Calculated properties

When SiH3(NiPr2) on clean Pt(111) (undissociated, 0.94 molecules/nm²) is calculated with r2SCAN+rVV10 (remark: at best metastable, as a reacted form is lower in r2SCAN+rVV10), the shortest nonbonded distance from adsorbate H to surface Pt is 2.42 Å and the largest change in C-H bond length on adsorption is 0.013 Å.